First-principles data

PBE0-D3(BJ)/SMD//B3LYP-D4 gives Si-Si scission by OH⁻(aq) (Si model cluster: Si(SiH3)(OH)2-SiH3) (extra explicit waters: 6, etchant: 1 M, mechanism: associative) (remark: this method missed its lab check) a Gibbs free energy change from the separated reactants to the product complex at 25 °C of -118.5 kJ mol⁻¹.
HSE06 hybrid DFT predicts that a Si dangling bond (backed by two Si and one O) with P in place of the Si near the interface of SiO2 on Si0.75Ge0.25(001) strained to Si (in the Si0.75Ge0.25, 0.8 Å away from interface 2) (remark: one site in one model) has a total spin moment in charge state 0 of 0.00 Bohr magnetons, a shortest interatomic distance from the P atom to a bonded neighbour, O, charge state 0 of 1.650 Å and a q_IAO(P), charge state 0 of 0.35 e.
harmonic transition-state theory on r2SCAN+rVV10//rev-vdW-DF2 predicts that CHC(C)O* → CCO* + CH* on Ir(100) (remark: the same calculation in rev-vdW-DF2 missed its lab check on barriers) has a log10 of the rate constant of the forward reaction in s⁻¹ at 200 °C of 5.5, a log10 of the rate constant of the forward reaction in s⁻¹ at 300 °C of 7.0, a log10 of the rate constant of the forward reaction in s⁻¹ at 400 °C of 8.0 and a log10 k_b (s⁻¹ per site, unit coverages) at 300 °C of -4.6.
DD-r2SCAN predicts that the complex formed by Ge replacing Si and C replacing Si in β-N4Si3 (P6_3/m, no. 176) (global-minimum configuration found for each charge state) (remark: the supercell may bias an open shell's anisotropy; not checked against measurements) has a P_min (q = -1, E_F at VBM), lowest principal value of the elastic dipole tensor P_ij (P > 0 for expansion) of -8.0 eV, an elastic dipole P_mid (intermediate eigenvalue, positive for outward expansion of the crystal), charge -1, E_F = VBM of -3.8 eV and a maximum principal elastic dipole, charge -1, E_F − E_VBM = 0 (positive for expansion) of 13.3 eV.
DD-PBE0 on HSE06 geometries gives Mn replacing Si in zinc-blende Si0.5Ge0.5 (F-43m, no. 216) (an ordered alloy, charge -2, spin 5/2, about Td symmetry, nucleus: Ge with 4 Si at 2.39 to 2.41 Å, 6.06 Å from the atom with the most spin, mean of 12 alike) a net spin within the atom's Voronoi cell of 0.010 electrons.
r2SCAN meta-GGA gives Ru diffusion along the Σ3 (112)[1-10] symmetric tilt grain boundary in bcc Mo (remark: this method missed its lab check) a Ru_Mo–V_Mo pair migration barrier along [1-10] of 1.45 eV and a Ru_Mo–V_Mo pair migration barrier along [11-1] of 1.46 eV.
DFT (PBEsol) predicts that the band of the skeletal bend at CH bonded to two C and Hf (the lower in wavenumber of 2 such; 4 modes per cell) at the reacting site after the step O-H* + HfCp2Cl2 → O-Hf(C5H5)2Cl* + HCl on α-cristobalite SiO2(101) with 4.9 single silanols per nm² (1.6 nm² cell) (remark: such values missed their lab check in r2SCAN+rVV10; the product may have lower forms) has an intensity-weighted band center in the harmonic approximation of 612 1/cm.
r2SCAN meta-GGA predicts that the complex formed by a H interstitial defect and Si replacing In in CuAu-I ordered In0.5Ga0.5As (P-4m2, no. 115) (alternating In and Ga (001) planes (real alloy largely random), charge state 0) (remark: such values missed their lab check, which had only other elements; one k-point can split like atoms by about 0.3 eV) has an initial-state shift in In 3d core-electron binding energy (ΔCEBE) from its perfect-crystal value, for a single atom 3.1 Å from the defect center of -0.03 eV, a Ga 2p binding-energy shift from the defect-free crystal in the initial-state approximation (average of 2 atoms 3.1 Å from the defect center) of 0.02 eV, a Ga 2p binding-energy shift from the defect-free crystal in the initial-state approximation (average of 4 atoms 4.4 Å from the defect center) of 0.07 eV and an In 3d binding-energy shift from the defect-free crystal in the initial-state approximation (average of 2 atoms 4.4 Å from the defect center) of 0.07 eV.
PBE0-D3(BJ)/SMD//B3LYP-D4 predicts that Si–Si bond scission in SiH2(OH)-SiH3 (Si cluster model) by aqueous F⁻ in the presence of NH4⁺ (3 additional explicit water molecules, 1 M preassociated etchant, associative pathway) (remark: this method missed its lab check) has a Gibbs free energy barrier at 25 °C (largest rise from the reactants or any preceding minimum) of 59.7 kJ mol⁻¹ and a common logarithm of the transition-state theory (TST) rate per bond per second with 1 molar pre-associated etchant at 25 °C of 2.3.
ωB97M-V//ωB97X-D3(BJ) gives the gas-phase dissociation dmap⁺ (rearranged) → (CH3)2NCH2CHCH3⁺ (rearranged) + O (parent molecule: 1-dimethylamino-2-propoxyl radical) (remark: not checked against measurements) an energy of dissociation at 0 K of 4.55 eV.
HSE06 hybrid DFT gives the complex formed by a Mg vacancy defect and F replacing O in MgO (Fm-3m, no. 225) (charge +1, spin 1, about Cs symmetry, nucleus: O with 5 Mg at 2.13 to 2.24 Å, 2.96 Å from the atom with the most spin) (remark: HSE06, which gave the structure, may spread the hole too far) an isotropic hyperfine parameter a for ¹⁷O of -22.4 MHz, an axial component of the ¹⁷O hyperfine tensor, (A∥ − A_iso)/2 of -54.8 MHz, an oxygen-17 quadrupole coupling constant (QCC) of -13.8 MHz, a η of 0.05, a net spin within the atom's Voronoi cell of 0.740 electrons and a s contribution to the site's PAW-sphere spin magnetisation of 0.011 electrons.
HSE06 on r2SCAN geometries predicts that an O atom (bonded to 2 Ga and 2 Zn; 2.88 Å from the defect) at an O vacancy holding one H (charge +1; as H on metal; the missing O was bonded to 1 In, 1 Ga and 1 Zn; nearest metals Ga at 1.9 Å, Zn at 2.2 Å, Zn at 2.7 Å, In at 3.0 Å and Ga at 3.7 Å) in amorphous In-Ga-Zn oxide (In:Ga:Zn = 2:1:2) (remark: such values missed their lab check; a learned potential made the glass) has a ¹⁷O quadrupole coupling C_Q (eQV_zz/h) of -3.74 MHz.
RPBE//rev-vdW-DF2 predicts that the reaction Rh(acac)(cod)* → Rh(CH3C(O)CHC(CH2)O)(cod)* + H* on Rh(211) precovered with 7.9 NH per nm² (1.78 nm² cell, acac: acetylacetonate, cod: 1,5-cyclooctadiene) (remark: the clean surface was searched harder than the layer; it binds differently on the clean surface) has a transition-state destabilization relative to the clean surface, both energies referenced to the gas (positive = less stable) of 1.42 eV.
optB88-vdW on rev-vdW-DF2 geometries gives an ordered monolayer of the phosphonic acid C8H19O3P (R-PO(OH)2 → RPO3H* + ½ H2, R = octyl) on bare NiAl(110) (3.46 molecules per nm², 2 per cell) (remark: this kind of calculation missed its lab check; such changes were mostly too negative; noisy by about 0.05 eV) a work-function modification Δϕ due to the coating of -1.65 eV.
r2SCAN meta-GGA gives silver at the coincidence-lattice interface of ruthenium (0001) with the nitrogen-terminated (111) face of TiN (one solute atom per 1.01 nm², with TiN strained 0.3% and 0.3% to fit a 16:13 surface-cell match at 13.9° rotation) (remark: not checked against measurements; an idealized interface, with no sites tried inside the TiN) a surface segregation energy, substitutional solute in bulk Ru to the Ru fracture surface, negative if bound of -1.91 eV.
ωB97M-V//r2SCAN+rVV10 gives ZnEt2 adsorbed on GaN(10-10), with one NH2 on each top Ga and one H on each top N (coverage 1.01 per nm², intact) (remark: not checked against measurements) an adsorption energy E_ads (negative = exothermic) of -0.88 eV.
transition-state theory on HSE06-D3(BJ)//r2SCAN+rVV10 with a ωB97M-V cluster correction gives the etch step F(g) → F (on the site's own C), with the surface's C-C parted (the first reaction of F• near the C-C back bond of (*C)2(*CF)CF) on diamond(100)(2×1) with each dimer atom capped by one F (cell area 1.01 nm²) (remark: r2SCAN+rVV10 missed its lab check on barriers; another bond may react more easily; semilocal DFT tends to lower or remove radicals' barriers) a log10(rate/s⁻¹) per free site, from the gas at 1 Torr and 25 °C of -44.8, a log10(rate/s⁻¹) per free site, from the gas at 1 Torr and 250 °C of -24.0 and a log10(rate/s⁻¹) per free site, from the gas at 1 Torr and 600 °C of -12.9.
rev-vdW-DF2//r2SCAN+rVV10 gives the reaction GeH3CH3(g) → GeH2CH3* + H* (dissociative adsorption) at the two atoms of one dimer (bare Ge and bare Ge) on bare Ge(001)-2×1 surface (surface supercell of 2.56 nm²) (remark: r2SCAN+rVV10 missed its lab check on barriers) an activation energy with respect to the adsorbed reactant of 0.69 eV, a TS energy vs. separated reactants of 0.24 eV, a reverse activation energy of 1.62 eV and an energetic span δE, max(E_j − E_i) with state j after state i of 0.69 eV.
r2SCAN meta-GGA predicts that a Ga atom (bonded to 4 O; 2.75 Å from the defect) at an O vacancy with one H 3.9 Å away (charge -1; as H on metal; the missing O was bonded to 4 Zn; the metals nearest to the vacant site are Zn at 1.6 Å, Zn at 1.8 Å, Zn at 1.9 Å, Zn at 2.1 Å and Zn at 2.9 Å) in amorphous Ga-Zn-O with Ga:Zn = 1:2 (remark: such values missed their lab check; a learned potential made the glass; it may ionize in a larger cell; metals trap two of the electrons, and in HSE06 such forms are almost never as stable as charge +1) has a ⁷¹Ga quadrupole coupling constant (C_Q) of 11.0 MHz and a quadrupole asymmetry parameter η of 0.36.
r2SCAN meta-GGA gives an O atom (bonded to 3 Ga; 2.61 Å from the defect) at an O vacancy holding one H (charge +1; as H on metal; the missing O was bonded to 3 Ga; nearest metals Ga at 1.8 Å, Ga at 1.9 Å, Ga at 2.2 Å, Ga at 3.6 Å and Ga at 3.8 Å) in amorphous In-Ga oxide (In:Ga = 1:5) (remark: not checked against measurements; a learned potential made the glass; without the cell's charged background, about 0.2 eV higher per unit of positive charge; with the core hole its sign may differ) an initial-state O 1s core-level shift (CLS) from the mean O binding energy in the defect-free film of 0.62 eV and a defect-induced initial-state shift in the O 1s binding energy of the same atom of -0.04 eV.
r2SCAN meta-GGA gives α-Ga2O3 (R-3c) with Ge on 3.12% of the Ga sites (1.3×10²¹ cm⁻³) (periodic array of neutral dopants, at the undoped r2SCAN lattice) (remark: the same calculation in HSE06 missed its lab check) a relative change in optical effective mass due to spin-orbit coupling for the undoped host with rigid bands at the same electron density of 0.0 %.
binary-encounter-Bethe (BEB) theory on G0W0 levels//ωB97X-D3(BJ) predicts that gaseous NbBr (name: niobium monobromide) (remark: not checked against measurements) has a total electron ionization (EI) cross-section maximum of 11.9 Å² and a position of the maximum in the electron ionisation cross-section of 55 eV.
DD-PBE0 on HSE06 geometries predicts that Sr on Hf's site next to Sr on Hf's site in HfO2 (Pca21) (charge 0, spin 1, about C1 symmetry) (remark: the electron may be partly the host's own) has a total spin-up minus spin-down population of the Hf atoms of -0.05 electrons, a total spin-up minus spin-down population of the O atoms of 2.02 electrons and a total spin-up minus spin-down population of the Sr atoms of 0.03 electrons.
r2SCAN on r2SCAN+rVV10 geometries gives a vacuum-separated HfO2 (-111) slab containing 6 cation layers and constructed from the monoclinic structure (space group P21/c) (Hf-site Y doping in the second metal layer, 2 Y and 1 vacant O site per 44 Å² of film, uncapped) (remark: not checked against measurements; includes a move of the O vacancy to the surface) a solution energy relative to bixbyite Y2O3 and monoclinic HfO2 of 0.314 eV per Y and an E_vac offset change vs. undoped film (dopant-side face − far face) of -0.85 eV.
r2SCAN meta-GGA gives a Zn atom (bonded to 3 O; 1.88 Å from the defect) at an O vacancy (charge +2; the missing O was bonded to 4 Zn; nearest metals Zn at 1.5 Å, Zn at 1.9 Å, Zn at 2.8 Å, Zn at 2.9 Å and Zn at 3.0 Å) in amorphous In-Zn-O with In:Zn = 1:3 (remark: such values missed their lab check; a learned potential made the glass; includes a lasting rearrangement of the glass) an electric quadrupole interaction constant C_Q(⁶⁷Zn) of 46.2 MHz and a quadrupole asymmetry parameter η of 0.45.
PBEsol on HSE06 geometries predicts that the complex formed by Y replacing Al and Ti replacing Al in wurtzite AlN (P6_3mc, no. 186) (charge 0, spin 1/2, about Cs symmetry, nucleus: Al with 4 N at 1.87 to 1.91 Å, 2.95 Å from the atom with the most spin, mean of 2 alike) (remark: the isotropic part lacks core polarization) has an isotropic ²⁷Al HFCC of 3.07 MHz and a ²⁷Al dipolar hyperfine coupling b (A_∥ = a_iso + 2b) of 0.48 MHz.
r2SCAN meta-GGA predicts that O2Zr (P2_1/c, no. 14) (baddeleyite cell with a < b < c and β = 99°, tensile strain along [100] under uniaxial-stress conditions) (remark: this method missed its lab check; the functionals may not fail in the same way; the crystal gives way abruptly) has an ideal strength in tension (first peak of the true stress vs. strain curve) of 26.0 GPa.
HSE06 hybrid DFT predicts that the complex formed by Sb on a lattice site and Au on a lattice site in Si-I (charge +1, spin 1/2, about Cs symmetry, nucleus: Si with 4 Si at 2.35 to 2.36 Å, 3.77 Å from the atom with the most spin, mean of 2 alike) (remark: the ground state is unsure; the isotropic part lacks core polarization) has a ²⁹Si isotropic hyperfine coupling constant of -17.9 MHz and a ²⁹Si anisotropic hyperfine parameter b (with A∥ = a + 2b) of -4.63 MHz.
r2SCAN meta-GGA gives an V atom dissolved interstitially in amorphous Ru72B28 (relaxed from the largest voids, site-averaged) (remark: this method missed its lab check; a learned potential made the glass; single hops understate the barrier to diffusion) a lowest single-hop migration barrier of 1.66 eV.
r2SCAN+rVV10 predicts that the reaction Al-O + H2S → Al-SH + H-O of one molecule with one Al-O bond in LaAlO3 with an amorphous structure (at one 1.73 Å bond picked for a low transition state, with the attacked Al bonded to 4 O, and the leaving O to 2 Al and 1 La at angles of 114° and 138° to the bond, at the transition state) (remark: a learned potential made the glass; other bonds change too; the attacked bond doesn't fully break) has an imaginary wavenumber ν̃‡ with the spectator glass atoms fixed of 207 1/cm, an interatomic distance from the attacked Al center to the leaving-group O of 1.79 Å, an interatomic distance from the attacked Al center to the S of the reacting molecule of 2.77 Å, a S(molecule)–H(transferred) distance of 1.35 Å and an O(leaving)–H(transferred) distance of 1.90 Å.
harmonic transition-state theory on rev-vdW-DF2 predicts that Br transfer from adsorbed SiBr3N(CH3)2 to the Si/Ti-terminated C54-TiSi2(131) surface (unit cell with a < b < c) to give SiBr2N(CH3)2* and Br* (remark: this method missed its lab check on barriers; no saddle was found on the path) has a log10 of the rate constant of the forward reaction in s⁻¹ at 200 °C of 12.1, a log10 of the rate constant of the forward reaction in s⁻¹ at 300 °C of 12.2, a log10 of the rate constant of the forward reaction in s⁻¹ at 400 °C of 12.3 and a base-10 logarithm of the reactive sticking coefficient at 300 °C of 0.0.
r2SCAN on r2SCAN+rVV10 geometries predicts that a C atom (bonded to H, 2 C and Ru; one of 5 alike) of intact adsorbed RuCp2 on clean Ru(0001) (at a coverage of 0.99/nm²) (remark: partly dissociated, with a bond stretched by over 18%; a charge-transfer final state, so the main line may lie higher) has an atoms-in-molecules (AIM) charge on C with the core vacancy present and its charge counted of -1.25 e and a number of electrons gained by the adsorbate on core-hole formation from Bader analysis, which overestimates the charge transfer of 0.88.